DFT results

Calculations on a carbon interstitial defect in β-gallium(III) oxide (C2/m) (charge state +4) with PBEsol (remark: rough, as a distortion around the defect is nearly unstable) yield a stretching force constant between C and O (the nearest O) of 43.7 eV/Å² and a stretching force constant between C and O (the 2nd to 3rd nearest O) of 27.1 eV/Å².